hexagonal Ca2AuCuP2 (space group P-6m2)
functional: DFT-HSE06
remark: doubtful
calculated lowest direct band-gap energy E_dir: 0.307 eV

orthorhombic GeS2 (space group Pna2_1), cell parameters taken from SiS2
functional: DFT-HSE06
calculated lowest direct band-gap energy E_dir: 3.507 eV

cubic Ba2MgSeO6 (space group Fm-3m)
functional: PET-OMAD-S (machine-learned potential)
bulk modulus: 127 GPa

tetragonal Ge2SiC (space group P-4m2)
functional: DFT-r2SCAN
length of lattice vector a: 3.570 Å
cell parameter along the c axis: 5.146 Å
crystallographic density Dx: 4.692 g/cm³
average nearest-neighbor distance: 2.149 Å
minimum first-shell distance around Si: 2.321 Å
largest Si–ligand distance in the first coordination shell: 2.321 Å